First-principles data

monoclinic HfO2 (P21/c), F on O's site next to Si on Hf's site, in its lowest form at each charge
functional: DD-r2SCAN
remark: not checked against measurements
relaxation volume (charge +1, Fermi level at the valence band top): -3.0 Å³
relaxation volume (charge +1, Fermi level at the conduction band bottom): -1.8 Å³
slope of the formation energy with tensile biaxial strain in the (001) plane (charge +1, Fermi level at the valence band top): 203 meV/%
slope of the formation energy with tensile strain under uniaxial stress along [100] (charge +1, Fermi level at the valence band top): 68 meV/%

diamond cubic Si (Fd$\bar{3}$m), F$_{\mathrm{i}}$-In$_{\mathrm{Si}}$ associate, minimum-energy configuration at every charge state
functional: HSE06
relaxation volume (charge 0): 23.6 Å³
slope of the formation energy with tensile biaxial strain in the (001) plane (charge 0, minimum over orientations): -186 meV/%
slope of the formation energy with tensile biaxial strain in the (001) plane (charge 0, maximum over orientations): -173 meV/%
slope of the formation energy with tensile strain under uniaxial stress along [110] (charge 0, minimum over orientations): -122 meV/%
slope of the formation energy with tensile strain under uniaxial stress along [110] (charge 0, maximum over orientations): -52 meV/%

4H-SiC, H$_{\mathrm{i}}$-B$_{\mathrm{Si}}$ associate, minimum-energy configuration at every charge state
functional: HSE06
remark: not checked against measurements
relaxation volume (charge 0): -1.4 Å³
slope of the formation energy with tensile biaxial strain in the (001) plane (charge 0): 183 meV/%
slope of the formation energy with tensile strain under uniaxial stress along [100] (charge 0): 72 meV/%

fcc Au, V$_{\mathrm{Au}}$-Ge$_{\mathrm{Au}}$ associate, ground-state configuration along the migration path
functional: PBEsol
remark: a rival form or path lies close; this method missed its lab check
relaxation volume: -7.0 Å³

cubic AlRu (Pm$\bar{3}$m), Cl$_{\mathrm{i}}$, most stable position, Cl coordination: 2 Al + 4 Ru
functional: r2SCAN
remark: rough, from a coarse k-mesh
relaxation volume: 20.8 Å³

bixbyite In$_{2}$O$_{3}$ (Ia$\bar{3}$), Rh$_{\mathrm{In}}$, minimum-energy configuration at every charge state
functional: HSE06
remark: not checked against measurements
relaxation volume (charge +2, Fermi level at the valence band top): -3.9 Å³
relaxation volume (charge +2, Fermi level at the conduction band bottom): 8.0 Å³

zinc blende SiGe, V$_{\mathrm{Si}}$-P$_{\mathrm{Ge}}$ associate, ordered alloy, lowest-energy configuration for each charge state
functional: HSE06
remark: the spin is unsure; not checked against measurements
relaxation volume (charge -1, Fermi level at the valence band top): -17.8 Å³
relaxation volume (charge -1, Fermi level at the conduction band bottom): -15.0 Å³
slope of the formation energy with tensile biaxial strain in the (001) plane (charge -1, Fermi level at the valence band top): 122 meV/%
slope of the formation energy with tensile strain under uniaxial stress along [110] (charge -1, Fermi level at the valence band top, minimum over orientations): 17 meV/%
slope of the formation energy with tensile strain under uniaxial stress along [110] (charge -1, Fermi level at the valence band top, maximum over orientations): 100 meV/%

β-Si$_{3}$N$_{4}$, Ag$_{\mathrm{Si}}$, minimum-energy configuration at every charge state
functional: HSE06
remark: not checked against measurements
relaxation volume (charge -2, Fermi level at the valence band top): 14.6 Å³
relaxation volume (charge -2, Fermi level at the conduction band bottom): 10.1 Å³

monoclinic ZrO$_{2}$, O$_{\mathrm{i}}$, minimum-energy configuration at every charge state
functional: HSE06
remark: not checked against measurements
relaxation volume (charge -2, Fermi level at the valence band top): 1.1 Å³
relaxation volume (charge -2, Fermi level at the conduction band bottom): 2.3 Å³
slope of the formation energy with tensile biaxial strain in the (001) plane (charge -2, Fermi level at the valence band top): -18 meV/%
slope of the formation energy with tensile strain under uniaxial stress along [100] (charge -2, Fermi level at the valence band top): 9 meV/%

RhAl (Pm-3m), N migration by the interstitial mechanism, at the highest saddle for diffusion in three dimensions, N next to 2 Al and 2 Rh
functional: r2SCAN
remark: rough, from a coarse k-mesh
relaxation volume: 11.1 Å³

cubic RhSi (P2$_{1}$3), off-center O on the Rh site
functional: r2SCAN
relaxation volume (216-site supercell): 0.1 Å³
distance from the defect atom to the nearest Si atom: 1.82 Å
displacement of the O defect atom from the center of its site: 1.09 Å
Bader charge of the O defect atom: -1.74 e

Co (Fm-3m), Sc on Co's site
functional: RPBE
remark: this method missed its lab check
relaxation volume: 8.4 Å³
slope of the formation energy with tensile biaxial strain in the (111) plane: -144 meV/%
slope of the formation energy with tensile strain under uniaxial stress along [100]: -27 meV/%

α-Al2O3 (R-3c), As on O's site, in its lowest form at each charge
functional: HSE06
remark: not checked against measurements
relaxation volume (charge -1, Fermi level at the valence band top): 22.7 Å³
relaxation volume (charge -1, Fermi level at the conduction band bottom): 14.5 Å³
slope of the formation energy with tensile biaxial strain in the (001) plane (charge -1, Fermi level at the valence band top): -679 meV/%
slope of the formation energy with tensile strain under uniaxial stress along [100] (charge -1, Fermi level at the valence band top, minimum over orientations): -245 meV/%
slope of the formation energy with tensile strain under uniaxial stress along [100] (charge -1, Fermi level at the valence band top, maximum over orientations): -225 meV/%

cuprite (Cu$_{2}$O), H$_{\mathrm{i}}$-H$_{\mathrm{i}}$ associate, minimum-energy configuration at every charge state
functional: HSEsol
remark: not checked against measurements
relaxation volume (charge 0): 10.9 Å³
slope of the formation energy with tensile biaxial strain in the (001) plane (charge 0, minimum over orientations): -48 meV/%
slope of the formation energy with tensile biaxial strain in the (001) plane (charge 0, maximum over orientations): 19 meV/%
slope of the formation energy with tensile strain under uniaxial stress along [110] (charge 0, minimum over orientations): -56 meV/%
slope of the formation energy with tensile strain under uniaxial stress along [110] (charge 0, maximum over orientations): 27 meV/%

B2 NiAl (Pm-3m), Sc on Ni's site
functional: RPBE
remark: not checked against measurements
relaxation volume: 14.8 Å³
slope of the formation energy with tensile biaxial strain in the (001) plane: -95 meV/%
slope of the formation energy with tensile strain under uniaxial stress along [100]: -29 meV/%

CuAu-type GaInAs$_{2}$, Al$_{\mathrm{i}}$, ordered phase of the alloy, lowest-energy point on the hopping path
functional: HSE06
remark: not checked against measurements
relaxation volume (charge +3, Fermi level at the valence band top): 28.0 Å³
relaxation volume (charge +3, Fermi level at the conduction band bottom): 77.9 Å³